Formula & Space group & Case & Method & Remark & Ionization potential (IP) [eV] & observed \\
\hline
ordered ZnS0.4Se0.4Te0.2 (11-20) & R3m & 7.9 Å thick & PBEsol & - & 5.6 & - \\
Bi2Sb2SeTe5 & Pm & sheet, 2 layers & PBE+D3(BJ) & doubtful & 5.0 & - \\
HfO2 & Pca21 & (100) surface, 5.2 Å film & SCAN & - & 7.7 & - \\
LiInTe2 (11-20) & P3m1 & 9.2 Å thick & HSE06 & - & 6.0 & - \\
ilmenite-type MgGeO3 (0001) & - & 18.3 Å thick & r2SCAN & - & 6.1 & - \\
Sb3GaSe4Te2 & - & sheet & PBEsol & doubtful & 4.8 & - \\
Al2GaP2As (11-20) & P3m1 & 3.9 Å thick & PBEsol & - & 5.8 & - \\
ordered LiTa0.5Nb0.5N2 (010) & C2/m & 6.1 Å thick & LDA & - & 4.7 & - \\
cubic SrF2 & Fm-3m & (311) surface, 10.6 Å film & PBE & - & 6.9 & SrF2 (Fm-3m): ionisation energy 10.96 eV (printed as work function, counted from valence band top) \\
diamond cubic Si (111) & Fd-3m & film thickness: 15.7 Å, termination: H & PBEsol & - & 4.7 & - \\
Al2InGaSe4 & - & sheet & r2SCAN+D3(BJ) & doubtful & 6.2 & - \\
zinc-blende AlP & F-43m & (110) surface, 3.9 Å film & PBEsol & - & 6.0 & - \\
ordered In0.4Ga0.4Al0.2As (11-20) & R3m & 8.4 Å thick & HSEsol & - & 5.5 & - \\
CaHfO2Te (100) & I4mm & 7.6 Å thick & PBE & - & 3.0 & - \\
As2Se3 & - & Vac_As^{0} defect in a sheet, 30-atom host supercell & PBEsol & doubtful & 5.0 & - \\
ordered GaAs0.5Sb0.5 & - & (11-20) surface slab, around 8 Å thick, {110} surface in the parent cubic setting & PBEsol & - & 4.7 & - \\
NaSbO2 (110) & C2/c & 9.2 Å thick & HSE06@PBE & - & 4.7 & - \\
antifluorite Li2O (111) & - & 13.4 Å thick & PBE & - & 3.9 & - \\
Al2NP (11-20) & R3m & 8.6 Å thick & PBEsol & - & 5.0 & - \\
ordered SnSe0.5Te0.5 (11-20) & R-3m & 4.4 Å thick & LDA & - & 5.1 & - \\
Ga2AlPAs2 (010) & Imm2 & 12.0 Å thick & LDA & - & 5.3 & - \\
wurtzite CdTe & P63mc & (10-10) surface, 11.9 Å film & PBEsol & - & 5.3 & CdTe (phase not stated): ionisation energy 5.78 eV (photothreshold) \\
wurtzite MgTe (10-10) & - & 8.0 Å thick & HSE06@PBE & - & 6.3 & - \\
BaClBr & P4/nmm & (100) surface, 12.3 Å film & PBE & - & 7.3 & - \\
LaOBiTe2 & P4/nmm & (110) surface, 4.2 Å film & r2SCAN+D4 & doubtful: the cells may differ in a second way, such as a distortion that only some of them made, so their differences needn't come from the stated change & 5.0 & - \\
bulk Janus 3R-MoSSe & - & 2D slab, layer count 2 & optB86b-vdW & doubtful & 5.9 & - \\
ordered In0.5Ga0.5P0.25As0.75 (010) & Cm & 8.2 Å thick & PW91 & - & 5.0 & - \\
MgHgZn3S5 & R3m & (11-20) surface, 3.9 Å film & PBEsol & - & 6.0 & - \\
ordered Sn0.25Ge0.75 (11-20) & P3m1 & film thickness: 8.3 Å, termination: H & PBEsol & - & 4.6 & - \\
Sr2MgH6 & - & (10-10) surface slab, film thickness ~9 Å, plane indexed on the ordered lattice, I replacing the outermost H atoms & r2SCAN & - & 5.5 & - \\
ordered In0.5Ga0.5Se & P63mc & 2D slab, layer count 2 & PBE+D3(BJ) & doubtful & 5.4 & - \\
stishovite (SiO2) & P42/mnm & (100) surface, 6.4 Å film & LDA & - & 9.2 & SiO2 (amorphous): ionisation energy 9.4 eV \\